Bi1 S2 Sb3 Te4 in P1; PBE0; calculated widest gap near the Fermi level 1.115 eV; calculated gap between filled and empty levels 1.115 eV
Pd4 Pt1 in R-3m; PBEsol (remark: doubtful); density of states within about 0.4 eV of the Fermi level 1.586 states/eV per atom
Ga2 In1 N3 in Cm, Pb_{In} defect (site 1 of 2), substitution level 1/4; PBEsol; lattice constant a 17.24 Å; lattice constant b 3.301 Å; lattice constant c 5.767 Å; mean distance from the doped site to its 4 nearest neighbours 2.228 Å; change in volume per atom 2.050 %
rock salt NbC(001), film thickness 9.0 Å; PBE; surface energy 1.41 J/m² [experiment: NbC (Fm-3m): mean surface energy = 2.35 J/m²]